Calculated properties

PET-MAD-S 1.6 (machine-learned potential) run on orthorhombic ordered W₀.₅Mo₀.₅N (No. 58) (remark: without LO-TO splitting) finished: top zone-centre optical mode = 632 1/cm
WC run on monoclinic Pt₂Pd₃ intermetallic (No. 12) finished: density of electronic states g(E) within roughly 0.2 eV on either side of the Fermi level = 2.009 states/eV per atom
GGA-PBE run on orthorhombic HfNiSi₂ (hafnium nickel silicide) (No. 31) finished: atomic volume = 14.2 Å³/atom
GGA-PBE run on FeRh, (110) film, about 11 Å thick, with In for the outermost Fe finished: DOS spin polarization near E_F = -49.34 %, largest atomic spin magnetic moment = 3.202 μ_B
GGA-PBE run on SiGe (P3m1) finished: a = 3.961 Å, unit cell dimension c = 12.99 Å
SevenNet-0 (machine-learned potential) run on YNbO4 (P2/c), neutral O vacancy (3-fold site), 24-atom cell, from the pure elements finished: defect formation energy = 5.96 eV
r²SCAN run on β-trisilicon tetranitride (No. 176), C atom occupying a N lattice site (CN) (site 2 of 2), x_C = 6.25% finished: net spin magnetization integrated over the cell = 0.999 μ_B, largest atomic spin magnetic moment = 0.392 μ_B
HSE run on cadmium(II) telluride finished: calculated direct band gap = 1.412 eV [experiment: band gap 1.45 eV (298 K)]